CrNi5 [Cmmm] was studied in MACE-MPA-0 (machine-learned potential), where its Voigt–Reuss–Hill shear modulus equals 106.0 GPa, its Young's modulus E in the Hill approximation equals 271.7 GPa, its isotropic Poisson ratio (VRH) equals 0.282, its polycrystalline longitudinal sound velocity equals 6.355 km s⁻¹, its aggregate shear-wave velocity V_S equals 3.501 km s⁻¹ and its θ_D^el equals 521.4 K.

Within EAM (force field), NiCo3 [Pmmm] is found to have a Voigt–Reuss–Hill shear modulus of 67.13 GPa, a Young's modulus E in the Hill approximation of 178.9 GPa, an isotropic Poisson ratio (VRH) of 0.332, a polycrystalline longitudinal sound velocity of 5.510 km s⁻¹, an aggregate shear-wave velocity V_S of 2.760 km s⁻¹ and a θ_D^el of 413.3 K.

H6IrNaSr [#156] was studied in DFT (PBEsol), where its Voigt–Reuss–Hill shear modulus equals 15.75 GPa, its Young's modulus E in the Hill approximation equals 40.82 GPa, its stiffness matrix element C11 equals 95.83 GPa, its stiffness matrix element C12 equals 19.52 GPa and its stiffness matrix element C13 equals 10.06 GPa.

Within MACE-MPA-0 (machine-learned potential), O9Si4Sn [#5] is found to have a Voigt–Reuss–Hill shear modulus of 55.05 GPa, a Young's modulus E in the Hill approximation of 141.6 GPa, an isotropic Poisson ratio (VRH) of 0.286, a polycrystalline longitudinal sound velocity of 6.887 km s⁻¹, an aggregate shear-wave velocity V_S of 3.769 km s⁻¹ and a θ_D^el of 554.6 K.